compound, symmetry, case, theory, remark, result
thortveitite-type manganese pyrovanadate, -, "(0 1 0) face, 4.3 Å thick", r2SCAN, -, largest spin moment on one atom 3.908 μB
wurtzite InSb, P63mc, "(10-10) surface, 8.1 Å film", PBEsol+D3(BJ), doubtful: it includes the strain energy of another functional's geometry, surface energy 0.57 J/m2
L12 TiPt3, Pm-3m, "(1 1 1) face, 4.5 Å thick", PBEsol, -, surface energy 2.01 J/m2
Si3Ge2Sn, P3m1, "(11-20) face, 8.1 Å thick hydrogen-passivated film", PBEsol, -, theoretical smallest direct gap 1.135 eV
MgBC, P-6m2, "neutral B vacancy (V_B), supercell size: 36 atoms", PBEsol, -, density of states within about 0.4 eV of the Fermi level 0.142 states/eV per atom
diplatinum silicide (Pt2Si), I4/mmm, -, WC, -, density of states within about 0.2 eV of the Fermi level 0.247 states/eV per atom; mean Fermi velocity 10.52 10⁵ m/s
ordered AlAs0.5Sb0.5, P3m1, "As-site Te (Te_As), on 1 of 9 sublattice sites", r2SCAN, doubtful, net spin moment of the cell 0.000 μB; largest spin moment on one atom 0.000 μB
BiInS3, P2_1/m, "(0 1 0) face, 5.8 Å thick", HSE06@PBE, -, electron affinity 3.99 eV
Zr2CN, R-3m, "(11-20) face, 9.8 Å thick", MACE-MPA-0 (machine-learned potential), -, surface energy 2.81 J/m2
NiP2SnSe6, C2, -, rev-vdW-DF2, -, volume 24.1 Å³/atom
Ge2Si, F222, "As substituting for Ge (next to 4 Si), under -1% of biaxial strain in the (110) plane ({100} on the underlying cubic axes), 25% As", PBEsol, -, lattice constant a 5.551 Å; lattice constant b 5.763 Å; lattice constant c 16.58 Å; mean distance from the doped site to its 4 nearest neighbours 2.419 Å; change in volume per atom 2.004 %
orthorhombic molybdenum monoboride, -, "neutral Mo vacancy (V_Mo), supercell of 28 atoms, under molybdenum-rich conditions", PBEsol, -, formation energy 2.53 eV
chalcopyrite CdGeP2, I-42d, "(110) surface, 10.1 Å film", PBEsol, -, ionization energy 5.40 eV
ordered Hf0.5Ti0.5N, P-6m2, -, PBEsol, -, formation energy -1.86 eV/atom
zirconium germanate (ZrGeO4), Cmmm, -, PBEsol, -, lowest optical phonon at the zone centre (negative if imaginary) 122.7 cm⁻¹; mean electronic relative permittivity 4.934; long-wavelength refractive index (mean over directions) 2.221
Y2Sc3N5, C2/m, "neutral N-on-Sc antisite defect (N_Sc) (site 2 of 2), 30-atom supercell, elemental reference states", PET-OMat-S (machine-learned potential), -, formation energy 8.33 eV